DFT results

When As substituting for S (As_{S}) (next to 3 Sc) in a sheet of Sc2Ge2S5 (sublattice concentration 1/20) is calculated with PET-OMat-S (machine-learned potential), the ΔE_sub is 2.8 eV.
When an atomically thin sheet of beta-MoTe2 (1L) is calculated with WC, the DOS near EF (about ±0.2 eV) is 0.260 states/eV per atom.
We ran revPBE on the (11-20) surface of GaAlBAs3 (space group P3m1) (5.8 Å film) and found that its valence band maximum below the vacuum level is 4.5 eV.
When Y substituting for Ba (Y_{Ba}) in fluorite-type BaF2 (sublattice concentration 1/8) is calculated with DFT (PBEsol), the ΔE_sub is 1.4 eV.
We ran HSE06@PBE on LiAuI4 (space group P2_1/c, #14) and found that its computed max. energy gap near EF is 2.140 eV and its computed energy separation between the highest filled and lowest empty states is 1.092 eV.
We ran r2SCAN meta-GGA on Sb substituting for Si (Sb_{Si}) in ordered Ge0.75Si0.25O2 (space group C2/m, #12) (sublattice concentration 1/4) and found that its lattice parameter a is 8.821 angstrom, its lattice parameter b is 5.735 angstrom, its unit-cell edge length c is 4.406 angstrom, its average distance from the dopant site to its 6 nearest neighbors is 1.994 angstrom and its per-atom volume change ΔV/V0 is 4.268 %.
We ran DFT-LDA on the neutral I vacancy (V_{I}) (site 2 of 4) in Pb2SnBr2I4 (space group P3m1, #156) (vs. pure elements, 36 atoms/cell) and found that its E_form is 2.8 eV.
We ran DFT (PBE) on Ga substituting for Si (Ga_{Si}) (site 1 of 5) in GeSi5C5Sn (space group P3m1, #156) (sublattice concentration 1/20) and found that its ΔE_sub is 0.5 eV.
When Ag5PS4 (space group Cmc2_1, #36) is calculated with SevenNet-0 (machine-learned potential), the elastic-constant Debye temperature TD is 141.3 K.
When a neutral Mo vacancy in MoVTe4 (space group P-6m2) (24-atom cell, from the pure elements) is calculated with rev-vdW-DF2, the E_form is 2.9 eV.
We ran SevenNet-0 (machine-learned potential) on NaAgTaSbO6 (space group R3, #146) and found that its ΔE_mix vs. R-3 Ag2TaSbO6 and R-3 Na2TaSbO6 is -0.403 meV/atom.
When a HgTe(10-10) slab (space group P3_221, #154) (6.9 Å thick film) is calculated with DFT (PBE), the average nearest-neighbor distance is 2.746 angstrom, the slab thickness d between the centres of the outermost atoms is 4.471 angstrom and the smallest interatomic separation is 2.683 angstrom.
We ran PET-MAD-S 1.6 (machine-learned potential) on Mo substituting for Ti (Mo_{Ti}) in HfGa2-type TiAl2 (sublattice concentration 1/8) and found that its ΔE_sub is 0.6 eV.
When the (11-20) surface of AgInSn (space group P3m1) (8.7 Å film) is calculated with DFT-LDA, the computed bandgap energy is 0.0 eV.
We ran DFT (PBE) on the neutral Al vacancy (V_{Al}) in AlTaN2O (space group Cc, #9) (vs. pure elements, 40 atoms/cell) and found that its E_form is 10.4 eV.
When HfSnO4 (space group P-42_1m, #113) is calculated with HSE06@PBE, the computed bandgap energy is 4.4 eV.
When ordered GeTe0.5Se0.5 (space group Pm, #6) is calculated with r2SCAN meta-GGA, the ΔE_mix vs. R3m GeTe and R3m GeSe is 16.15 meV/atom.
When a neutral O interstitial in TaSnS2 (space group P63/mmc) (32-atom cell) is calculated with DFT (PBE) (remark: doubtful: the k-mesh, or the interpolation on it, may be too coarse), the DOS near EF (about ±0.4 eV) is 0.302 states/eV per atom.
We ran r2SCAN meta-GGA on W substituting for Mo (W_{Mo}) (site 2 of 2) in MoN (space group P6_3/mmc, #194) (25% W doping) and found that its DOS near EF (about ±0.4 eV) is 0.371 states/eV per atom.
When the (010) surface of NbW3 (space group Cmmm) (6.7 Å film) is calculated with DFT (PBEsol) (remark: doubtful), the DOS near EF (about ±0.2 eV) is 0.910 states/eV per atom.
When a ST12 Ge(001) slab (7.0 Å layer with hydrogen surface passivation) is calculated with DFT (PBE) (remark: doubtful: it includes the strain energy of another functional's geometry), the surface energy γ relative to the bulk crystal and gas-phase H2 is 0.512 J/m².
When a PdSn(100) slab (space group Pnma, #62) (6.2 Å thick film) is calculated with DFT (PBE), the DOS near EF (about ±0.2 eV) is 0.548 states/eV per atom.
We ran DFT (PBEsol) on the neutral N vacancy (V_{N}) (site 1 of 4) in GeSi2N4 (space group Cc, #9) (calculated in a cell of 28 atoms) and found that its total magnetic moment per cell is 0.999 μB and its largest on-site spin moment is 0.132 μB.
We ran DFT (PBEsol) on a Sr2N(11-20) slab (space group R-3m, #166) (9.5 Å thick film) and found that its electron work function is 2.3 eV.